Computed values

## amorphous mixed oxide of indium, gallium and zinc in the atomic proportions 2:2:1, In atom (neighbours O at 2.05, 2.15, 2.26, 2.40 and 2.64 Å; H at 1.72 Å; nearest metal Ga at 3.20 Å; 1.72 Å from the defect) at interstitial H (charge -1; as H on metal; nearest metals In at 1.7 Å, Ga at 2.5 Å, Ga at 2.6 Å, Ga at 3.3 Å and Ga at 3.3 Å)
LAK ΔSCF on r2SCAN geometries results
remark: not checked against measurements; a learned potential made the glass; the structure isn't a minimum in HSE06; usually not the lowest form at this charge; without the cell's charged background, about 0.2 eV higher per unit of positive charge
core-level In 3d binding-energy shift (relative to its element's mean in the defect-free film): -0.08 eV

## interstitial O in amorphous In-Ga-Zn-O with an In:Ga:Zn atomic ratio of 2:1:1, at a site where it rests at charge 0 as a peroxide ion, with O bonded to In at 2.25 Å, In at 2.38 Å, In at 2.43 Å, and O bonded to In at 2.27 Å, Ga at 2.34 Å, In at 2.47 Å
hybrid DFT (HSE06) results
remark: a learned potential made the glass; not checked against measurements, and a related check on crystals missed; a single hole may be bound too weakly; one site in one model; includes a lasting rearrangement of the glass
effective correlation energy U: -0.48 eV

## β-Ga₂O₃ [C2/m], Hf incorporated on the Ga sublattice (Hf_Ga), 4i Wyckoff site, 6 O neighbours, mean distance 2.00 Å, chemical potentials set to the elemental phases
rev-vdW-DF2 with HSE06 band edges results
remark: not checked against measurements
formation energy with Fermi level in mid gap: -4.78 eV
most stable charge with Fermi level in mid gap: 1 e

## cubic NiAl [Pm3̄m], manganese on a nickel site at an antiphase domain boundary lying on (110), displacement vector 1/2[11̄1], after lateral displacement from the ideal structure
RPBE on r2SCAN geometries results
remark: not checked against measurements
segregation energy (on the site nearest the fault plane, negative if bound): -0.152 eV

## hexagonal Hf₅CuPb₃ [P6₃/mcm], geometry optimized at the r²SCAN level
r2SCAN + Boltzmann transport with a constant mean free path results
remark: not checked against measurements
transverse orbital magnetoresistance Δρ/ρ (averaged over three axes, with field times mean free path at 100 T nm): 3.9 %
transverse orbital magnetoresistance Δρ/ρ (averaged over three axes, with field times mean free path at 1000 T nm): 65 %
longitudinal orbital magnetoresistance Δρ/ρ (averaged over three axes, with field times mean free path at 100 T nm): 2.1 %
longitudinal orbital magnetoresistance Δρ/ρ (averaged over three axes, with field times mean free path at 1000 T nm): 27 %

## amorphous mixed oxide of indium, gallium and zinc in the atomic proportions 1:1:4, O atom (neighbours Zn at 1.94 Å (which has 4 O), Zn at 2.07 Å (4 O), Zn at 2.10 Å (4 O), In at 2.18 Å (4 O); 1.91 Å from the defect) at an O vacancy holding one H (charge -1; as H on metal; the missing O was bonded to 4 Zn; nearest metals Zn at 1.9 Å, Zn at 2.1 Å, Zn at 2.1 Å, Zn at 2.8 Å and Zn at 3.0 Å)
DFT (r2SCAN) results
remark: not checked against measurements; a learned potential made the glass; it may ionize in a larger cell; metals trap two of the electrons, and in HSE06 such forms are almost never as stable as charge +1; without the cell's charged background, about 0.2 eV higher per unit of positive charge; with the core hole its sign may differ
initial-state O 1s binding-energy shift (relative to its element's mean in the defect-free film): -0.44 eV
initial-state O 1s binding-energy shift (relative to the same atom without the defect): -0.77 eV

## zinc blende ZnSe
DFT (PBEsol) results
distance from Zn to Se (the 4 nearest Se): 2.44 Å
stretching force constant between Zn and Se (the 4 nearest Se): 4.1 eV/Å²

## amorphous SiOCN with 11% H (modelled as Si40O40N18C10H14), one N2 molecule, at one cell's bottleneck, in a ring of 10 Si, 2 C, 2 N and 6 O atoms, centred 2.19 Å from the nearest atom of the undisturbed glass, closest contact N to H 2.31 Å
transition-state theory on r2SCAN+rVV10 results
remark: not checked against measurements; the glass is a bond-switching model; for the intact gas, which may also react with the glass; uncertain by an order of magnitude or more; a real film may be far more permeable
log10 of the permeability in mol/(m s Pa) (that cell's, dilute gas, 25 °C): -29.5
log10 of the permeability in mol/(m s Pa) (that cell's, dilute gas, 200 °C): -24.1
log10 of the permeability in mol/(m s Pa) (that cell's, dilute gas, 400 °C): -21.3

## gas-phase dissociation ZnMePh → ZnMe + Ph
ωB97M-V//ωB97X-D3(BJ) results
remark: not checked against measurements
bond dissociation energy at 0 K: 3.57 eV

## one W atom on free-standing monolayer 1T-PtS2 with two S vacancies, one in each face and as close as they can be
RPBE on r2SCAN+rVV10 geometries results
remark: the same calculation in r2SCAN+rVV10 missed its lab check; the empty opening is metastable; a lower state that displaces an atom of the sheet isn't counted
binding energy (at its deepest site, against the free atom, positive if bound): 5.87 eV

## (415̄2) twin boundary in hcp Ru
DFT (PBEsol) results
remark: the same calculation in r2SCAN missed its lab check
grain boundary energy: 2.281 J/m²

## structurally rearranged OH-functionalized amorphous InGaZnO₄ surface following OH-to-Br ligand exchange at 3.4 nm⁻², reaction OH(surface) + HBr(g) → Br(surface) + H2O(g), cell area 1.16 nm²
RPA@PBEsol//r2SCAN+rVV10 results
remark: not checked against measurements; a rebuilt layer, which a real surface needn't reach; one patch of a glass that a learned potential made
mean reaction energy (from zero up to this coverage): -0.78 eV

## the gas-phase dissociative ionization e⁻ + Si(NMe2)(OMe) → Si(NMe2)⁺ + OCH3 + 2 e⁻
r2SCAN-D4//ωB97X-D3(BJ) results
remark: not checked against measurements
thermochemical threshold energy at 0 K: 10.88 eV

## Si dangling bond bonded to three C atoms near the interface between nitrided SiO₂ and the polar faces of 4H-SiC, 0.7 Å into the 4H-SiC from interface 1, the Si face, (0001), of 4H-SiC against nitrided SiO2
HISS results
remark: one site in one model; shallow levels aren't counted
stable charge with the Fermi level at the VBM of 4H-SiC: 1 e
stable charge with the Fermi level at the CBM of 4H-SiC: -1 e

## Al(CH3)2Cl adsorbed on W(110)
RPBE//rev-vdW-DF2 results
remark: the same calculation in rev-vdW-DF2 missed its lab check; some starts fell apart, so it may be short-lived
adsorption energy (negative if bound): -0.99 eV
formation energy (against Al(s), CH4(g), HCl(g) and H2(g)): -0.74 eV

## gas-phase reaction HF + Si(CH3)(OSiH3)3 → CH4 + SiF(OSiH3)3, second reactant: a molecular model of a methyl; surface modeled: a low-k organosilicate
transition-state theory with Eckart tunneling on ωB97M-V//ωB97X-D3(BJ) results
remark: not checked against measurements
log10 of the rate constant in cm³ molecule⁻¹ s⁻¹ (100 °C, high-pressure limit): -33.3
log10 of the rate constant in cm³ molecule⁻¹ s⁻¹ (200 °C, high-pressure limit): -29.2
log10 of the rate constant in cm³ molecule⁻¹ s⁻¹ (300 °C, high-pressure limit): -26.4
log10 of the rate constant in cm³ molecule⁻¹ s⁻¹ (400 °C, high-pressure limit): -24.4